- intermediate in the addition VOCl3(g) + BCl3(g) → V(BCl2O)Cl4(g), singlet state, after bond formation but before bond cleavage: ωB97M-V//ωB97X-D3(BJ) (remark: not checked against measurements) enthalpy at 298 K relative to the separated reactants 69.5 kJ/mol
- wurtzite AlN alloyed with Li and Si at 12.5% and 25% of the cation sites, respectively, fully relaxed, one Al30Si12Li6N48 SQS, uniform switching through the layered hexagonal (P6_3/mmc) structure: r2SCAN+rVV10 (remark: not checked against measurements) switching barrier 229.8 meV per formula unit, energy of the reversed state relative to the start, with the dopants left in place 0.0 meV per formula unit, spontaneous polarization (half the charge switched along c) 139.8 μC/cm²
- Se-doped 2H-WS2 (P63/mmc) with 1% of S sites substituted (3.7×10²⁰ cm⁻³), layered bulk, neutral dopants in a periodic supercell, undoped r2SCAN+rVV10 lattice parameters, without SOC: TASK on r2SCAN+rVV10 geometries (remark: not checked against measurements) band velocity relative to the undoped band's (corrected for the array's band folding, conduction band, at the level that one electron per dopant would reach) 1.01, spectral weight kept by the unfolded band (conduction band, at the level that one electron per dopant would reach) 100 %, share of the band on Se (conduction band, at the level that one electron per dopant would reach) 0.4 %, share of the band on the replaced atom before doping (conduction band, at the level that one electron per dopant would reach) 0.3 %
- monoclinic HfO2 (space group P2_1/c, no. 14), F_O–Y_Hf, charge +1, spin 1/2, on the O site with 3 Hf at a mean 2.08 Å, about C1 symmetry, nucleus: Hf with 7 O at 2.04 to 2.25 Å, 3.49 Å from the atom with the most spin: DD-PBE0 on HSE06 geometries net spin on the atom (in its Voronoi cell) -0.003 electrons
- a-InGaZnO (In:Ga:Zn = 5:1:3), O atom (of a hydroxyl; neighbours Ga at 1.87 Å (which has 4 O), In at 2.18 Å (5 O); H at 0.990 Å; 0.99 Å from the defect) at interstitial H (charge +1; as a hydroxyl; nearest metals In at 2.5 Å, Ga at 2.5 Å, Zn at 2.9 Å, In at 2.9 Å and In at 3.1 Å): r²SCAN (remark: such values missed their lab check; a learned potential made the glass; includes a lasting rearrangement of the glass) quadrupole coupling C_Q of ¹⁷O 4.82 MHz, field-gradient asymmetry η 0.77
- hydroxylated hexagonal La2O3(0001), with 10.0 OH per nm², band of the O-H stretch of hydrogen-bonded OH bonded to Hf and two La (one mode per cell) at the reacting site before the step O-HfCl3* + H2O → O-HfCl2(OH)* + HCl (earlier: HfCl4 binds at O-H and loses Cl as HCl), 1.2 nm² cell: r2SCAN+rVV10 (remark: such values missed their lab check in r2SCAN+rVV10; one of several forms of this termination) harmonic wavenumber 3609 cm-1, harmonic wavenumber with D in place of H 2627 cm-1
- amorphous InGaZnO4 with 6.9 OH per nm², C atom (in C8H19N2Ta; bonded to 2 H, N and C; one of 2 alike) of the adsorbed product of the step O-H* + O-Ta(NtBu)(NEt2)2* → (O)2Ta(NtBu)(NEt2)* + HNEt2 (earlier: Ta(NtBu)(NEt2)3 binds at O-H and loses NEt2 as HNEt2), coverage 0.86 per nm²: r2SCAN+rVV10 (remark: one small patch, and a learned potential made the glass; the surface is metastable, as it has a lower form; the product may have lower forms) shortest bond length C-H 1.09 Å, longest bond length C-H 1.10 Å, bond length C-N 1.47 Å, bond length C-C 1.52 Å, height above the adsorbate-free surface's top heavy atom 3.7 Å
- otherwise clean InN(10-10), reaction SiH3* + H* → SiH2* + H2(g) (elimination from an adsorbed fragment; the group's H leaves with the other site's H) at two bonded surface atoms (In-H and N-SiH3), 1.61 nm² cell: HSE06-D3(BJ)//r2SCAN+rVV10 (remark: not checked against measurements) reaction energy (to the separated products) 2.24 eV, reaction energy (to the adsorbed products, before desorption) 2.02 eV, desorption energy of the gaseous product 0.22 eV
- low quartz (SiO2), C_Si–V_Si, charge -3, spin 1/2, about C1 symmetry, nucleus: C with 3 O at 1.20 to 1.35 Å, part of the defect, 8.78 Å from the atom with the most spin: HSE06 (remark: HSE06, which gave the structure, may spread the hole too far) isotropic ¹³C hyperfine coupling a 0.00 MHz, axial ¹³C hyperfine coupling b (A∥ = a + 2b) 0.06 MHz, net spin on the atom (in its Voronoi cell) 0.000 electrons
- CHCHCC on Ir(100): rev-vdW-DF2 shortest bond from adsorbate C to surface Ir 2.01 Å, longest C-C bond length within the adsorbate 1.48 Å, C-H bond length within the adsorbate 1.10 Å
- a-As2Se3, reaction As-As + HF → As-F + H-As of one molecule with one As-As bond, at one 2.52 Å bond picked as typical, with the attacked As bonded to 2 Se and 1 As, and the leaving As to 2 Se and 1 As at angles of 93° and 106° to the bond, with the molecule beside it, before it reacts: r2SCAN+rVV10 (remark: a learned potential made the glass) distance from the attacked As to the leaving As 2.52 Å, distance from the attacked As to the molecule's F 2.70 Å, distance from the molecule's F to the transferred H 0.98 Å, distance from the leaving As to the transferred H 3.25 Å
- AlN, Ge_Al–Hf_Al, charge 0, atom: Ge with 3 N at 1.97 to 1.98 Å, part of the defect: r2SCAN ΔSCF (remark: such values missed their lab check) core-level Ge 2p binding-energy shift (relative to Ge on Al's site at charge +1) -1.80 eV, initial-state part of the Ge 2p shift (relative to Ge on Al's site at charge +1) -1.53 eV, final-state (screening) part of the Ge 2p shift (relative to Ge on Al's site at charge +1) -0.27 eV
- Si-Si bond breaking in Si(OH)2-Si by HF/H3O⁺ in water, edge site, ten-atom Si cage with H termination, (100)-face cluster model, with 3 extra water molecules treated explicitly, 1 mol L⁻¹ preassembled etchant, via an associative pathway: ωB97M-V/SMD//B3LYP-D4 (remark: this method missed its lab check; a lower path may exist) gas-phase electronic part of the Gibbs energy barrier at 25 °C 41.3 kJ/mol, continuum solvation part of the Gibbs energy barrier at 25 °C -29.0 kJ/mol, zero-point part of the Gibbs energy barrier at 25 °C 12.0 kJ/mol, thermal enthalpy part of the Gibbs energy barrier at 25 °C -0.5 kJ/mol, entropic (-TΔS) part of the Gibbs energy barrier at 25 °C 56.7 kJ/mol
- 2×1 reconstruction of the clean Ge(001) surface, reaction AsH2C(CH3)3(g) → AsHC(CH3)3* + H* (dissociative adsorption; AsHC(CH3)3 goes to the Ge atom and H to the Sn atom) at the two atoms of one dimer (bare Ge and bare Sn), 2.56 nm² slab cell: RPBE//r2SCAN+rVV10 (remark: not checked against measurements) adsorption energy before reaction (negative if bound) -0.29 eV, reaction energy (from the separated reactants to the product) -0.23 eV
- transition state for F penetration into the Rh(110) surface, between the most stable absorbed states of F at depths ≤ 2.15 Å and 2.15–4.3 Å, at 1.6 atoms/nm²: rev-vdW-DF2 largest displacement of a host atom 0.87 Å, strain energy of the host lattice 3.12 eV
- clean TiC(100), ordered monolayer of the thiol C18H38S (R-SH → RS* + ½ H2, R = octadecyl): r2SCAN+rVV10 on rev-vdW-DF2 geometries (remark: not checked against measurements; a small difference, which magnifies errors) reaction energy per added molecule (on going from 3.57 to 4.29 per nm², negative if favourable) -1.0 eV, reaction energy per added molecule (on going from 4.29 to 5.36 per nm², negative if favourable) -1.6 eV
- ZnO, Pd_Zn defect, most stable configuration of each charge state: HSE06 (remark: not checked against measurements) relaxation volume (charge +1, Fermi level at the valence band top) 6.9 Å³, relaxation volume (charge +1, Fermi level at the conduction band bottom) 9.5 Å³, slope of the formation energy with tensile biaxial strain in the (001) plane (charge +1, Fermi level at the valence band top) -85 meV/%, slope of the formation energy with tensile strain under uniaxial stress along [100] (charge +1, Fermi level at the valence band top) -24 meV/%
- first transition state in the aqueous cleavage of the Si-Si bond of SiH3-SiH3 (a cluster model of silicon) by water, 6 further explicit waters, in pure water, associative path; at this point: Si-O forms and 2 H transfers: B3LYP-D4/C-PCM Si-Si distance (bond to the leaving group) 2.346 Å, magnitude of the imaginary frequency 118 cm-1, Si-O distance (forming bond) 2.239 Å, angle between the forming bond and the bond to the leaving group 86 degrees
- clean monoclinic ZrO2(-111) surface, C atom (bonded to 3 H and Si; one of 3 alike) of intact adsorbed SiMe3(NMe2), adsorbed at an areal density of 0.75/nm²: PBEsol ΔSCF on r2SCAN+rVV10 geometries (remark: not checked against measurements) core-level C 1s binding-energy shift (relative to C bonded to 3 H and Si in gaseous SiMe3(NMe2)) 0.12 eV
- P substituted at the Zr position in non-crystalline ZrB2, averaged over sites: PBEsol on r2SCAN geometries (remark: not checked against measurements; a learned potential made the glass) substitution energy (against bulk P and bulk Zr) 2.97 eV
- CoSi2 (space group Fm-3m), V on Co's site, rich limits set by the pure elements or spontaneous vacancies, ignoring other compounds: PBEsol on r2SCAN geometries (remark: not checked against measurements) solution energy (Co-rich, V from bulk V) 2.46 eV, solution energy (Si-rich, V from bulk V) 0.72 eV
- amorphous In2O3, In atom (bonded to 4 O; to 5 O without the defect; 3.16 Å from the defect) at interstitial H (charge -1; as H on metal; nearest metals In at 1.9 Å, In at 2.7 Å, In at 2.9 Å, In at 3.1 Å and In at 3.2 Å): r²SCAN (remark: not checked against measurements; a learned potential made the glass; usually not the lowest form at this charge; without the cell's charged background, about 0.2 eV higher per unit of positive charge; with the core hole its sign may differ) initial-state In 1s binding-energy shift (relative to its element's mean in the defect-free film) 0.17 eV, initial-state In 1s binding-energy shift (relative to the same atom without the defect) -0.06 eV
- gas-phase dissociation Ru(NH2)(hfac)(CO)2 → Ru(hfac)(CO)2 + NH2, hfac: hexafluoroacetylacetonato: ωB97M-V//ωB97X-D3(BJ) (remark: not checked against measurements) bond dissociation energy at 0 K 2.12 eV
- fluorinated β-Ga2O3(010) with 11.6×10¹⁴ F/cm², ligand transfer F* + AlCl2(CH3) → Cl* + AlFCl(CH3), which hands Cl to a top Ga atom (originally bonded to 3 F and 2 O), lateral cell area of 1.37 nm²: HSE06-D3(BJ)//r2SCAN+rVV10 (remark: not checked against measurements; the surface is metastable, as it has a lower form) energy of the most strongly bound state found (relative to the separated reactants) -3.18 eV, reaction energy (from the most strongly bound state found to the separated products) 2.48 eV